First-principles data

Calculations on the recoil ejection of AlBr from the surface of surface obtained by adding 3.6 Br atoms per nm² to bare Al(111) (outward normal recoil on the AlBr moiety as a whole, bridging ligands shared with neighbours included, surface coordination 9 Al-Al/1 Br-Al, Al 2.66 Å down from the highest atom, 0.83 nm² surface cell, 0 K, 3.212 eV, one trajectory) with r2SCAN molecular dynamics yield a maximum attractive force on the departing AlBr of 1.38 eV/Å, an outward z-displacement of AlBr at the point of maximum force of 1.96 angstrom, an angle between the AlBr velocity and the surface normal at the moment of escape of 23 deg, a parallel kinetic energy E_∥ of AlBr on clearing the surface of 0.02 eV, a kinetic energy of AlBr in its center-of-mass frame as it clears the surface of 0.13 eV and an E_k(slab) when the AlBr gets clear of the surface of 0.31 eV.